DFT results

gas-phase reaction MoCl5(NH2Me) → MoCl5 + MeNH2 | a collision-limit estimate on ωB97M(2)//PBE0-D3(BJ) (remark: not checked against measurements) | log10 of an upper bound on the high-pressure rate constant in s⁻¹ at 200 °C 4.7 | log10 of an upper bound on the high-pressure rate constant in s⁻¹ at 300 °C 7.1 | log10 of an upper bound on the high-pressure rate constant in s⁻¹ at 400 °C 8.7
the gas-phase reaction WCl2(OH)4 → WCl(OH)4 + Cl | a collision-limit estimate on PBE0-D3(BJ) (remark: not checked against measurements) | log10 of an upper bound on the high-pressure rate constant in s⁻¹ at 200 °C -11.9 | log10 of an upper bound on the high-pressure rate constant in s⁻¹ at 300 °C -6.9 | log10 of an upper bound on the high-pressure rate constant in s⁻¹ at 400 °C -3.4
gas-phase reaction TiCp2F2 → TiCp2F + F | a collision-limit estimate on ωB97M(2)//PBE0-D3(BJ) (remark: not checked against measurements) | log10 of an upper bound on the high-pressure rate constant in s⁻¹ at 200 °C -33.1 | log10 of an upper bound on the high-pressure rate constant in s⁻¹ at 300 °C -24.2 | log10 of an upper bound on the high-pressure rate constant in s⁻¹ at 400 °C -18.0
gas-phase reaction ZnCl2(OMe2) → ZnCl2 + Me2O | a collision-limit estimate on PBE0-D3(BJ) (remark: not checked against measurements) | log10 of an upper bound on the high-pressure rate constant in s⁻¹ at 200 °C 9.6 | log10 of an upper bound on the high-pressure rate constant in s⁻¹ at 300 °C 10.9 | log10 of an upper bound on the high-pressure rate constant in s⁻¹ at 400 °C 11.8
the gas-phase reaction Pd(CO)2 → Pd(CO) + CO | a collision-limit estimate on ωB97M-V//PBE0-D3(BJ) (remark: not checked against measurements) | log10 of an upper bound on the high-pressure rate constant in s⁻¹ at 200 °C 3.4 | log10 of an upper bound on the high-pressure rate constant in s⁻¹ at 300 °C 5.7 | log10 of an upper bound on the high-pressure rate constant in s⁻¹ at 400 °C 7.3
gas-phase reaction OsO3 → OsO2 + O | a collision-limit estimate on PBE0-D3(BJ) (remark: not checked against measurements) | log10 of an upper bound on the high-pressure rate constant in s⁻¹ at 200 °C -45.7 | log10 of an upper bound on the high-pressure rate constant in s⁻¹ at 300 °C -34.5 | log10 of an upper bound on the high-pressure rate constant in s⁻¹ at 400 °C -26.7
gas-phase reaction LaCp2(NEt2) → LaCp2 + NEt2 | a collision-limit estimate on r2SCAN-D4//PBE0-D3(BJ) (remark: not checked against measurements) | log10 of an upper bound on the high-pressure rate constant in s⁻¹ at 200 °C -16.0 | log10 of an upper bound on the high-pressure rate constant in s⁻¹ at 300 °C -9.8 | log10 of an upper bound on the high-pressure rate constant in s⁻¹ at 400 °C -5.5
gas-phase reaction GeCl2(py) → GeCl2 + pyridine, py: pyridine | a collision-limit estimate on r2SCAN-D4//PBE0-D3(BJ) (remark: not checked against measurements) | log10 of an upper bound on the high-pressure rate constant in s⁻¹ at 200 °C 7.3 | log10 of an upper bound on the high-pressure rate constant in s⁻¹ at 300 °C 9.2 | log10 of an upper bound on the high-pressure rate constant in s⁻¹ at 400 °C 10.6
gas-phase reaction WI5 → WI4 + I | a collision-limit estimate on ωB97M-V//PBE0-D3(BJ) (remark: not checked against measurements; unsure, as CCSD(T) disagrees) | log10 of an upper bound on the high-pressure rate constant in s⁻¹ at 200 °C 6.5 | log10 of an upper bound on the high-pressure rate constant in s⁻¹ at 300 °C 8.1 | log10 of an upper bound on the high-pressure rate constant in s⁻¹ at 400 °C 9.3
gas-phase reaction SnHMe3 → SnMe3 + H | a collision-limit estimate on ωB97M(2)//PBE0-D3(BJ) (remark: not checked against measurements) | log10 of an upper bound on the high-pressure rate constant in s⁻¹ at 200 °C -18.8 | log10 of an upper bound on the high-pressure rate constant in s⁻¹ at 300 °C -12.6 | log10 of an upper bound on the high-pressure rate constant in s⁻¹ at 400 °C -8.2
gas-phase reaction BHI2 → BHI + I | a collision-limit estimate on ωB97M-V//PBE0-D3(BJ) (remark: not checked against measurements) | log10 of an upper bound on the high-pressure rate constant in s⁻¹ at 200 °C -20.6 | log10 of an upper bound on the high-pressure rate constant in s⁻¹ at 300 °C -14.1 | log10 of an upper bound on the high-pressure rate constant in s⁻¹ at 400 °C -9.6
gas-phase reaction Te(NEtMe)2 → Te(NEtMe) + NEtMe | a collision-limit estimate on r2SCAN-D4//PBE0-D3(BJ) (remark: not checked against measurements) | log10 of an upper bound on the high-pressure rate constant in s⁻¹ at 200 °C 4.8 | log10 of an upper bound on the high-pressure rate constant in s⁻¹ at 300 °C 7.6 | log10 of an upper bound on the high-pressure rate constant in s⁻¹ at 400 °C 9.5
the gas-phase reaction Sn(NiPr2)4 → Sn(NiPr2)3 + NiPr2 | a collision-limit estimate on ωB97M(2)//PBE0-D3(BJ) (remark: not checked against measurements) | log10 of an upper bound on the high-pressure rate constant in s⁻¹ at 200 °C -0.3 | log10 of an upper bound on the high-pressure rate constant in s⁻¹ at 300 °C 3.6 | log10 of an upper bound on the high-pressure rate constant in s⁻¹ at 400 °C 6.3
the gas-phase reaction Mo(NtBu)2(StBu)2 → Mo(NtBu)2(StBu) + StBu | a collision-limit estimate on ωB97M(2)//PBE0-D3(BJ) (remark: not checked against measurements) | log10 of an upper bound on the high-pressure rate constant in s⁻¹ at 200 °C -17.2 | log10 of an upper bound on the high-pressure rate constant in s⁻¹ at 300 °C -10.5 | log10 of an upper bound on the high-pressure rate constant in s⁻¹ at 400 °C -5.8
gas-phase reaction Be(NH2)2 → Be(NH2) + NH2 | a collision-limit estimate on PBE0-D3(BJ) (remark: not checked against measurements) | log10 of an upper bound on the high-pressure rate constant in s⁻¹ at 200 °C -33.7 | log10 of an upper bound on the high-pressure rate constant in s⁻¹ at 300 °C -24.6 | log10 of an upper bound on the high-pressure rate constant in s⁻¹ at 400 °C -18.3
gas-phase reaction Mo(NtBu)2Br2 → Mo(NtBu)2Br + Br | a collision-limit estimate on r2SCAN-D4//PBE0-D3(BJ) (remark: not checked against measurements) | log10 of an upper bound on the high-pressure rate constant in s⁻¹ at 200 °C -22.2 | log10 of an upper bound on the high-pressure rate constant in s⁻¹ at 300 °C -15.3 | log10 of an upper bound on the high-pressure rate constant in s⁻¹ at 400 °C -10.4
gas-phase reaction BCl2(dmae) → BCl2 + dmae, dmae: 2-dimethylaminoethoxo | a collision-limit estimate on CCSD(T)//PBE0-D3(BJ) (remark: not checked against measurements) | log10 of an upper bound on the high-pressure rate constant in s⁻¹ at 200 °C -48.7 | log10 of an upper bound on the high-pressure rate constant in s⁻¹ at 300 °C -36.5 | log10 of an upper bound on the high-pressure rate constant in s⁻¹ at 400 °C -27.9
gas-phase reaction AlMe2F → AlMe2 + F | a collision-limit estimate on r2SCAN-D4//PBE0-D3(BJ) (remark: not checked against measurements) | log10 of an upper bound on the high-pressure rate constant in s⁻¹ at 200 °C -56.0 | log10 of an upper bound on the high-pressure rate constant in s⁻¹ at 300 °C -43.3 | log10 of an upper bound on the high-pressure rate constant in s⁻¹ at 400 °C -34.4
gas-phase reaction SiF3(OMe) → SiF2(OMe) + F | a collision-limit estimate on ωB97M-V//PBE0-D3(BJ) (remark: not checked against measurements) | log10 of an upper bound on the high-pressure rate constant in s⁻¹ at 200 °C -57.5 | log10 of an upper bound on the high-pressure rate constant in s⁻¹ at 300 °C -44.3 | log10 of an upper bound on the high-pressure rate constant in s⁻¹ at 400 °C -35.1
the gas-phase reaction YCp2(OtBu) → YCp2 + OtBu | a collision-limit estimate on ωB97M(2)//PBE0-D3(BJ) (remark: not checked against measurements) | log10 of an upper bound on the high-pressure rate constant in s⁻¹ at 200 °C -34.9 | log10 of an upper bound on the high-pressure rate constant in s⁻¹ at 300 °C -25.4 | log10 of an upper bound on the high-pressure rate constant in s⁻¹ at 400 °C -18.7
gas-phase reaction SiHBr3 → SiBr3 + H | a collision-limit estimate on r2SCAN-D4//PBE0-D3(BJ) (remark: not checked against measurements) | log10 of an upper bound on the high-pressure rate constant in s⁻¹ at 200 °C -21.4 | log10 of an upper bound on the high-pressure rate constant in s⁻¹ at 300 °C -14.7 | log10 of an upper bound on the high-pressure rate constant in s⁻¹ at 400 °C -10.0
gas-phase reaction InBr3(SMe2) → InBr3 + Me2S | a collision-limit estimate on CCSD(T)//PBE0-D3(BJ) (remark: not checked against measurements) | log10 of an upper bound on the high-pressure rate constant in s⁻¹ at 200 °C 6.5 | log10 of an upper bound on the high-pressure rate constant in s⁻¹ at 300 °C 8.5 | log10 of an upper bound on the high-pressure rate constant in s⁻¹ at 400 °C 9.9
the gas-phase reaction MoO(NMe2)4 → MoO(NMe2)3 + NMe2 | a collision-limit estimate on ωB97M(2)//PBE0-D3(BJ) (remark: not checked against measurements) | log10 of an upper bound on the high-pressure rate constant in s⁻¹ at 200 °C 2.3 | log10 of an upper bound on the high-pressure rate constant in s⁻¹ at 300 °C 5.4 | log10 of an upper bound on the high-pressure rate constant in s⁻¹ at 400 °C 7.5
gas-phase reaction [GaI3]2 → 2 GaI3 | a collision-limit estimate on ωB97M(2)//PBE0-D3(BJ) (remark: not checked against measurements; at the collision or kT/h limit) | log10 of an upper bound on the high-pressure rate constant in s⁻¹ at 400 °C 13.1
gas-phase reaction MoCl5(hmds) → MoCl5 + hmds, hmds: bis(trimethylsilyl)amido | a collision-limit estimate on CCSD(T)//PBE0-D3(BJ) (remark: not checked against measurements) | log10 of an upper bound on the high-pressure rate constant in s⁻¹ at 200 °C 2.9 | log10 of an upper bound on the high-pressure rate constant in s⁻¹ at 300 °C 6.2 | log10 of an upper bound on the high-pressure rate constant in s⁻¹ at 400 °C 8.4
gas-phase reaction [BeEt2]2 → 2 BeEt2 | a collision-limit estimate on CCSD(T)//PBE0-D3(BJ) (remark: not checked against measurements) | log10 of an upper bound on the high-pressure rate constant in s⁻¹ at 200 °C 9.0 | log10 of an upper bound on the high-pressure rate constant in s⁻¹ at 300 °C 10.9 | log10 of an upper bound on the high-pressure rate constant in s⁻¹ at 400 °C 12.2
gas-phase reaction SeH(tBu) → SeH + tBu | a collision-limit estimate on CCSD(T)//PBE0-D3(BJ) (remark: not checked against measurements) | log10 of an upper bound on the high-pressure rate constant in s⁻¹ at 200 °C -9.9 | log10 of an upper bound on the high-pressure rate constant in s⁻¹ at 300 °C -5.0 | log10 of an upper bound on the high-pressure rate constant in s⁻¹ at 400 °C -1.6
gas-phase reaction Zr(NHEt)(NMe2)3 → Zr(NMe2)3 + NHEt | a collision-limit estimate on PBE0-D3(BJ) (remark: not checked against measurements) | log10 of an upper bound on the high-pressure rate constant in s⁻¹ at 200 °C -22.2 | log10 of an upper bound on the high-pressure rate constant in s⁻¹ at 300 °C -15.0 | log10 of an upper bound on the high-pressure rate constant in s⁻¹ at 400 °C -9.9
gas-phase reaction ScBr3 → ScBr2 + Br | a collision-limit estimate on ωB97M-V//PBE0-D3(BJ) (remark: not checked against measurements; unsure, as CCSD(T) disagrees) | log10 of an upper bound on the high-pressure rate constant in s⁻¹ at 200 °C -27.9 | log10 of an upper bound on the high-pressure rate constant in s⁻¹ at 300 °C -20.1 | log10 of an upper bound on the high-pressure rate constant in s⁻¹ at 400 °C -14.5
gas-phase reaction TiH2 → TiH + H | a collision-limit estimate on r2SCAN-D4//PBE0-D3(BJ) (remark: not checked against measurements) | log10 of an upper bound on the high-pressure rate constant in s⁻¹ at 200 °C -12.3 | log10 of an upper bound on the high-pressure rate constant in s⁻¹ at 300 °C -7.4 | log10 of an upper bound on the high-pressure rate constant in s⁻¹ at 400 °C -3.9
gas-phase reaction Cu(hfac)(NMe3) → Cu(hfac) + NMe3, hfac: hexafluoroacetylacetonato | a collision-limit estimate on r2SCAN-D4//PBE0-D3(BJ) (remark: not checked against measurements) | log10 of an upper bound on the high-pressure rate constant in s⁻¹ at 200 °C 0.8 | log10 of an upper bound on the high-pressure rate constant in s⁻¹ at 300 °C 4.0 | log10 of an upper bound on the high-pressure rate constant in s⁻¹ at 400 °C 6.1
gas-phase reaction GaMe3(PMe3) → GaMe3 + PMe3 | a collision-limit estimate on r2SCAN-D4//PBE0-D3(BJ) (remark: not checked against measurements) | log10 of an upper bound on the high-pressure rate constant in s⁻¹ at 200 °C 9.4 | log10 of an upper bound on the high-pressure rate constant in s⁻¹ at 300 °C 10.9 | log10 of an upper bound on the high-pressure rate constant in s⁻¹ at 400 °C 11.9